Formula & Space group & System & Functional & Remark & d$_{min}$(Nb–Al) at peak stress (neighbor pairs of the unstrained lattice) [Å] & Maximum Nb–Al bond length at peak stress (bonds as defined in the unstrained crystal) [Å] & d$_{min}$(Al–Al) at peak stress (neighbor pairs of the unstrained lattice) [Å] & Length of the longest original Al–Al bond at the stress maximum [Å] \\
\hline
Al$_{3}$Nb & I4/mmm & tI8 D0₂₂, shear loading on (110) toward [1-10], all other stresses relaxed & r2SCAN & past the first instability in r2SCAN & 2.7 & 3.05 & 2.7 & 3.02 \\